DFT results

tetragonal WO₃ (space group P4/ncc), (001) biaxial strain, ε = +3.6% / DFT-PBEsol / strain-induced change in total energy 23.48 meV per atom / direction-averaged in-plane stress σ_ip (positive for tension) 10.70 GPa
TiZrHf₂O₈ (space group Pm), uniaxial [001] strain of -1.2% / PET-OMAD-S+D3(BJ) (machine-learned potential) / strain-induced change in total energy 0.549 meV per atom / σ (uniaxial, tension positive) -1.384 GPa
LaScB2O6 (space group R-3), -1.5% uniaxial strain along [11-20] / vdW-DF-C09 / strain-induced change in total energy 0.940 meV per atom / σ (uniaxial, tension positive) -2.087 GPa
ordered RuGe₀.₇₅Si₀.₂₅ (space group R3), (112̄0) biaxial strain, ε = -2% / PET-MAD-S 1.6 (machine-learned potential) / strain-induced change in total energy 10.63 meV per atom / direction-averaged in-plane stress σ_ip (positive for tension) -6.156 GPa
ordered Sc₀.₅In₀.₅N (space group C2/m), uniaxial [001] strain of +0.8% / DFT-PBE / strain-induced change in total energy 0.569 meV per atom / σ (uniaxial, tension positive) 1.986 GPa
CoBiS₃ (space group P4mm), uniaxial [001] strain of +1% / PET-OMat-S (machine-learned potential) (remark: doubtful: it relaxed to a cell whose proportions differ from the given one's by over 8%) / strain-induced change in total energy 0.236 meV per atom / σ (uniaxial, tension positive) 0.326 GPa
BiTe (space group P-3m1), +2.4% biaxial strain in the (0001) plane, other dimensions held / DFT (LDA) / strain-induced change in total energy 11.90 meV per atom / direction-averaged in-plane stress σ_ip (positive for tension) 2.268 GPa
Pd₃Rb₂Se₄ (space group Fddd), under biaxial strain of +1.5% in the (001) plane, other dimensions fixed / MACE-MPA-0+D3(BJ) (machine-learned potential) / strain-induced change in total energy 2.607 meV per atom / direction-averaged in-plane stress σ_ip (positive for tension) 1.027 GPa
GaP (space group R3̄m), under biaxial strain of -2.4% in the (101̄0) plane, other dimensions fixed / GFN1-xTB (tight binding) / strain-induced change in total energy 14.29 meV per atom / direction-averaged in-plane stress σ_ip (positive for tension) -4.287 GPa
SnCuNi₂ (space group Ama2), (001) biaxial strain, ε = +0.5% / MACE-MPA-0 (machine-learned potential) / strain-induced change in total energy 0.493 meV per atom / direction-averaged in-plane stress σ_ip (positive for tension) 1.180 GPa
Bi₆YNa (space group P4/mmm), under biaxial strain of -3% in the (001) plane, other dimensions fixed / PET-OMAD-S (machine-learned potential) / strain-induced change in total energy 18.71 meV per atom / direction-averaged in-plane stress σ_ip (positive for tension) -3.692 GPa
zinc blende ZnS, uniaxial [111] strain of +2.4% / PET-OMat-S (machine-learned potential) / strain-induced change in total energy 4.123 meV per atom / σ (uniaxial, tension positive) 2.752 GPa
ZnCdSSe (space group Pmm2), (100) biaxial strain, ε = +2.25% / DFT-r2SCAN / strain-induced change in total energy 8.324 meV per atom / direction-averaged in-plane stress σ_ip (positive for tension) 2.454 GPa
ordered Mg₀.₂₅Zn₀.₇₅O (space group P3m1), (0001) biaxial strain, ε = +2.4% / rigid-ion Morse (force field) / strain-induced change in total energy 5.853 meV per atom / direction-averaged in-plane stress σ_ip (positive for tension) 2.840 GPa
β-Y₂Si₂O₇, uniaxial [001] strain of +2% / PET-OMat-S (machine-learned potential) / strain-induced change in total energy 1.948 meV per atom / σ (uniaxial, tension positive) 2.405 GPa
LaTm (space group P6̄m2), [11̄00]–[112̄0] shear strain: +1.12% / MACE-MPA-0 (machine-learned potential) / strain-induced change in total energy 0.160 meV per atom / shear component of the stress tensor 0.138 GPa